Calculated properties

Formula	Symmetry	Case	Functional	Remark	E<sub>surf</sub> [J/m²]	experimental value
CoSbO<sub>4</sub>	Imma, no. 74	(110) facet, 8.4 Å film	PET-MAD-S 1.6 (machine-learned potential)	-	1.23	-
NbP	I4<sub>1</sub>md, no. 109	(110) facet, 4.7 Å film	DFT-PBEsol	-	2.30	-
hcp Ni	P6<sub>3</sub>/mmc, no. 194	(0001) facet, 8.0 Å film	DFT-PBEsol	-	2.23	Ni (Fm-3m): mean surface energy = 2.28 J/m²
ordered PbSe<sub>0.4</sub>Te<sub>0.6</sub>	C2/m, no. 12	(010) facet, 6.3 Å film	DFT-PBEsol	-	0.19	-
CoNiAl2	P21	(001) surface, 13.7 Å film	DFT-PBEsol	-	2.73	-
ordered TaAs<sub>0.5</sub>P<sub>0.5</sub>	P-6m2, no. 187	(11-20) facet, 8.3 Å film	r2SCAN+SOC	doubtful: it includes the strain energy of another functional's geometry	2.39	-
NbW<sub>2</sub>	Fmmm, no. 69	(010) facet, 9.1 Å film	MACE-MPA-0 (machine-learned potential)	-	2.96	-
ferroelectric LiNbO3	R3c	(11-20) surface, 5.1 Å film	WC	doubtful: it includes the strain energy of another functional's geometry	1.08	-
ordered Mg<sub>0.5</sub>Zn<sub>0.5</sub>O	R3m, no. 160	(11-20) facet, 4.9 Å film	SevenNet-l3i5 (machine-learned potential)	-	1.11	-
In<sub>2</sub>NP	R3m, no. 160	(11-20) facet, 7.6 Å film	PET-OMAD-S (machine-learned potential)	-	0.58	-
MgLu2Ga	Fm-3m	(110) surface, 10.0 Å film	SCAN	doubtful: it includes the strain energy of another functional's geometry	1.07	-
Sn<sub>2</sub>GeSeTe<sub>2</sub>	P3m1, no. 156	(11-20) facet, 6.4 Å film	DFT-PBEsol	-	0.42	-
HfMoC	P3m1, no. 156	(11-20) facet, 7.8 Å film	RPBE	doubtful: it includes the strain energy of another functional's geometry	2.49	-
NbAs<sub>2</sub>	C2/m, no. 12	(100) facet, 8.1 Å film	DFT (LDA)	-	1.73	-
AlN	F-43m, no. 216	(110) facet, 9.3 Å film	DFT (LDA)	-	2.62	-
zinc-blende HfC	F-43m, no. 216	(110) facet, 8.8 Å film	PET-OMat-S (machine-learned potential)	-	1.87	HfC (phase not stated): mean surface energy = 1.825 J/m² (1773 K, multiphase equilibrium)
Mg5S4Te	R-3m	(11-20) surface, 5.7 Å film	RPBE	doubtful: it includes the strain energy of another functional's geometry	0.77	-
PtAl2	I4/mcm	(100) surface, 9.1 Å film	DFT-PBEsol	doubtful: it includes the strain energy of another functional's geometry	1.55	-
NaFeO<sub>2</sub>	R-3m, no. 166	(11-20) facet, 7.1 Å film	RPBE	doubtful: it includes the strain energy of another functional's geometry	0.62	-
TaNbO<sub>5</sub>	P2<sub>1</sub>/m, no. 11	(010) facet, 7.7 Å film	DFT-PBE	-	0.59	-
Ga3ScAl2N6	P31m	(10-10) surface, 9.7 Å film	DFT-PBEsol	-	2.08	-
IrPdSi<sub>2</sub>	Pmn2<sub>1</sub>, no. 31	(010) facet, 10.8 Å film	DFT-PBEsol	-	2.43	-
ordered Mg<sub>0.2</sub>Cd<sub>0.8</sub>Se	R3m, no. 160	(11-20) facet, 6.5 Å film	PET-OMat-S (machine-learned potential)	-	0.32	-
ordered Ge<sub>0.5</sub>Si<sub>0.5</sub>O<sub>2</sub>	I4<sub>1</sub>md, no. 109	(110) facet, 4.3 Å film	DFT (LDA)	doubtful: it includes the strain energy of another functional's geometry	1.38	-